DFT results

According to r2SCAN+SOC, H6NaPrRu (F-43m, no. 216) has a magnetization M of 0.22 Bohr magnetons per atom. According to PBEsol+SOC, CoNi5 (P2/m) (+1.5% biaxial strain in the (100) plane) has a density of electronic states g(E) within roughly 0.2 eV on either side of the Fermi level of 1.420 states/eV per atom, a largest on-site spin moment of 1.705 μ_B and a largest single-atom μ_orb (magnitude) of 0.074 μ_B. At the PBEsol level, Al7Co2Ni3Pt2 (P4/mmm, no. 123) shows a density of electronic states g(E) within roughly 0.4 eV on either side of the Fermi level of 0.455 states/eV per atom. According to PBEsol+DMFT, Ba2Co3P3 (Immm, no. 71) has a long-time d-shell moment in the paramagnet (maximum over sites) of 1.188 μ_B, a largest instantaneous d-electron local moment of 1.580 μ_B and a ratio of the quasiparticle effective mass to the band mass of 3.607.